First-principles data

Crystal  Space group  Theory  Result
A15 AlNb3  Pm-3n  r2SCAN  elongation of the equilibrium shape 1; flatness of the equilibrium shape 1; mean surface energy of the equilibrium shape 2.146 J/m²; formation energy of a 5 nm particle 0.062 eV per atom; sphericity of the equilibrium shape 0.98
KCuHfTe3  P21/m  r2SCAN+rVV10  formation energy -0.9 eV per atom